Calculated properties

Task: estimate the HSE06 result for an O vacancy with added 2 H near the interface of La-doped HfO2/SiO2 on Si(001) (d = 0.2 Å into a-HfO2 from the first SiO2/HfO2 interface (interface 2)) (remark: one site in one model; includes a wider rearrangement of the stack; a lower structure may be missing; not checked against measurements).
Answer: ΔE_rxn for passivation (ref. molecular H2, E_F at Si midgap, neg. = exothermic) 0.35 eV

Q: What does r2SCAN give for F on N's site with added H near the interface of Si3N4 on the polar faces of GaN (in the GaN, 6.1 Å away from interface 1 with Si3N4, gallium face (0001)) (remark: one site in one model; not checked against measurements)?
A: The passivation reaction energy E_r (products minus reactants) using H2 molecules as the reference, with the Fermi level halfway between the GaN band edges is 0.74 eV.

Task: estimate the HISS result for an O vacancy with added H near the interface of monoclinic HfO2(001) on amorphous SiO2 (2.5 Å into the monoclinic HfO2 from interface 1) (remark: one site in one model; the passivant doesn't stay bonded at the defect; its depth differs with its charge; not checked against measurements).
Answer: passivation reaction energy (negative if exothermic) exchanging atoms with H2 molecules (Fermi level at mid-gap of monoclinic HfO2) -0.54 eV

Q: What does HISS give for a Ga vacancy with added 3 H near the interface of Si3N4 on the polar faces of Al0.25Ga0.75N (3.2 Å into the Al0.25Ga0.75N from interface 1, the metal face, (0001), of Al0.25Ga0.75N against Si3N4) (remark: one site in one model; not checked against measurements)?
A: The passivation reaction energy E_r (products minus reactants) using H2 molecules as the reference, with the Fermi level halfway between the Al0.25Ga0.75N band edges is -7.19 eV.

Q: What does HISS give for S substituting for Si, plus added H, near the SiO2/Si(001) interface in structural model 3 (3.7 Å deep in Si, measured from interface 1) (remark: one site in one model; not checked against measurements)?
A: The ΔE_rxn for passivation (ref. molecular H2, E_F at Si midgap, neg. = exothermic) is -0.73 eV.

Task: estimate the r2SCAN result for Ge on Ga's site with added H near the interface of Al2O3 on cation-terminated In0.5Ga0.5As(001) (3.6 Å into the In0.5Ga0.5As from interface 1, the upper cation-terminated (001) face of In0.5Ga0.5As against Al2O3) (remark: one site in one model; the passivant doesn't stay bonded at the defect; includes a wider rearrangement of the stack; not checked against measurements).
Answer: passivation reaction energy E_r (products minus reactants) using H2 molecules as the reference, with the Fermi level halfway between the In0.5Ga0.5As band edges 0.71 eV

Task: estimate the r2SCAN result for a Si dangling bond (backed by one Ge, one O and one Si) with added H near the interface of SiO2 on Si0.5Ge0.5(001) strained to Si (within Si0.5Ge0.5, 0.7 Å from interface no. 2) (remark: one site in one model; a lower structure may be missing; the same calculation in HSE06 missed its lab check).
Answer: passivation reaction energy E_r (products minus reactants) using H2 molecules as the reference, with the Fermi level halfway between the Si0.5Ge0.5 band edges -1.01 eV

Task: estimate the HISS result for Si on Zn's site with added H near the interface of amorphous Al2O3 on ZnO(11-20) (within ZnO, 2.4 Å from interface no. 1) (remark: one site in one model; not checked against measurements).
Answer: passivation reaction energy E_r (products minus reactants) using H2 molecules as the reference, with the Fermi level halfway between the ZnO band edges -0.54 eV

Task: estimate the HSE06 result for a Si vacancy with added 4 H near the interface of pseudomorphic Si0.75Ge0.25 on Si(001) (3.4 Å deep in Si, measured from interface 1) (remark: one site in one model; a nearby site is lower; a lower state of another sort isn't counted; not checked against measurements).
Answer: passivation reaction energy E_r (products minus reactants) using H2 molecules as the reference, with the Fermi level halfway between the Si0.75Ge0.25 band edges -3.13 eV

Q: What does HSE06 give for C_O with added H near the a-HfO2/a-In3GaZn2O8 interface (a-In3GaZn2O8 side of interface 2, d = 6.4 Å) (remark: one site in one model; includes a wider rearrangement of the stack; the passivant doesn't stay bonded at the defect; not checked against measurements)?
A: The passivation reaction energy at the midgap Fermi level of amorphous In3GaZn2O8, chemical potential set by H2 molecules (negative if exothermic) is -2.18 eV.

Task: estimate the HSE06 result for N on Si's site with added H near the interface of nitrided SiO2 on 4H-SiC(11-20) (2.3 Å into the 4H-SiC from interface 1) (remark: one site in one model; includes a wider rearrangement of the stack; the passivant doesn't stay bonded at the defect; not checked against measurements).
Answer: defect passivation energy (products minus reactants) for a molecular H2 reservoir, with E_F midway between the VBM and CBM of 4H-SiC -0.76 eV

Task: estimate the HISS result for V_O–H complex near the a-Al2O3/a-InGaZnO4 interface (a-InGaZnO4 side of interface 2, d = 2.5 Å) (remark: one site in one model; the defect moves or rebonds away from this site; a lower state of another sort isn't counted; a lower structure may be missing; the passivant doesn't stay bonded at the defect; includes a wider rearrangement of the stack; not checked against measurements).
Answer: passivation reaction energy at the midgap Fermi level of amorphous InGaZnO4, chemical potential set by H2 molecules (negative if exothermic) -1.52 eV

Q: What does HISS give for Si on Ga's site with added H near the interface of Al2O3 on GaN(0001) (0.9 Å into the GaN from interface 1, the Ga face, (0001), of GaN against Al2O3) (remark: one site in one model; the passivant doesn't stay bonded at the defect; not checked against measurements)?
A: The passivation reaction energy E_r (products minus reactants) using H2 molecules as the reference, with the Fermi level halfway between the GaN band edges is -0.11 eV.

Q: What does HSE06 give for C on O's site with added H near the interface of amorphous SiO2 on amorphous InGaZnO4 (6.4 Å into the amorphous InGaZnO4 from interface 2) (remark: one site in one model; includes a wider rearrangement of the stack; an unsure charge correction; its depth differs with its charge; not checked against measurements)?
A: The passivation reaction energy at the midgap Fermi level of amorphous InGaZnO4, chemical potential set by H2 molecules (negative if exothermic) is -1.88 eV.

Task: estimate the HSE06 result for C_O with added H near the a-HfO2/a-InGaZnO4 interface (a-InGaZnO4 side of interface 1, d = 6.1 Å) (remark: one site in one model; includes a wider rearrangement of the stack; an unsure charge correction; the passivant doesn't stay bonded at the defect; its depth differs with its charge; not checked against measurements).
Answer: passivation reaction energy at the midgap Fermi level of amorphous InGaZnO4, chemical potential set by H2 molecules (negative if exothermic) -1.75 eV

Task: estimate the r2SCAN result for the near-interfacial B_Si defect with H incorporated in HfO2-on-Si(001) (interface 1 (HfO2 on the upper Si(001) face), 3.1 Å into the Si) (remark: one site in one model; the passivant doesn't stay bonded at the defect; its depth differs with its charge; not checked against measurements).
Answer: ΔE_rxn for passivation (ref. molecular H2, E_F at Si midgap, neg. = exothermic) 0.23 eV